Calculated properties

With revPBE, we obtain for a (110) slab of beta-PbLi (9.9 Å thick film) a density of states within about 0.2 eV of the Fermi energy of 0.488 states/eV per atom.

With r2SCAN, we obtain for a (100) slab of Z-phase CrNbN (6.0 Å thick film) a work function of 3.88 eV.

Calculations on $\mathrm{v_{Ga}}^{×}$ (3-fold site) in orthorhombic Ga$_{3}$AsN$_{2}$ (#36) (relative to the pure elements, supercell of 36 atoms) with r²SCAN+D3(BJ) yield an E$_{f}$ of 5.14 eV.

With r2SCAN, we obtain for a (11$\bar{2}$0) slab of rhombohedral AlGaSbAs (#160) (6.3 Å thick film) an ionization energy of 5.17 eV.

Calculations on a sheet of Zr2V2S3Se5 with r2SCAN yield a work function of 5.65 eV.

Calculations on monoclinic Sn$_{2}$Pb$_{4}$S$_{4}$TeSe (#5) with PET-OMat-S (machine-learned potential) yield a formation energy from the elements of -0.46 eV per atom.

With r2SCAN, we obtain for $\mathrm{I_{Se}}$ (site 2 of 3) in trigonal W$_{2}$Nb$_{2}$S$_{5}$Se$_{3}$ (#156) (1 of 9 replaced) (remark: doubtful) a density of states within about 0.4 eV of the Fermi energy of 0.325 states/eV per atom.

With PBEsol, we obtain for rhombohedral yttrium gallium oxide YGaO$_{3}$ (#161) (remark: doubtful: it includes the strain energy of another functional's geometry) a formation energy from the elements of -2.79 eV per atom.

Calculations on monoclinic barium tin lead oxide Ba$_{4}$SnPbO$_{8}$ (#10) with PBE yield a formation energy from the elements of -2.11 eV per atom.

Calculations on orthorhombic cadmium mercury selenide CdHgSe$_{2}$ (#31) with PBE yield an a of 4.406 Å, a b lattice parameter of 8.804 Å, a lattice parameter c of 6.233 Å, a volumetric mass density of 6.469 g/cm^3, an average distance from each atom to its closest neighbor of 2.691 Å and an average bond length from Hg to its 4 closest atoms of 2.708 Å.

With LDA, we obtain for a 2D sheet of monoclinic CrCl$_{3}$ (2 layers thick) an ionization energy of 6.60 eV.

Calculations on the (100) surface of ZrTiO4 (C2/m) (15.2 Å film) with rigid-ion Morse (force field) yield a specific surface energy of 1.63 J m⁻².